Computed values

Calculations on an In atom (bonded to 5 O; 3.91 Å from the defect) at interstitial H (charge -1; as H on metal; nearest metals Zn at 1.8 Å, In at 2.0 Å, Ga at 2.8 Å, Ga at 3.1 Å and In at 3.2 Å) in amorphous InGaZnO4 (a-InGaZnO4) with LAK on r2SCAN geometries (remark: such values missed their lab check, which had only other elements; a learned potential made the glass; usually not the lowest form at this charge) yield a quadrupole coupling C_Q of ¹¹⁵In of -177 MHz.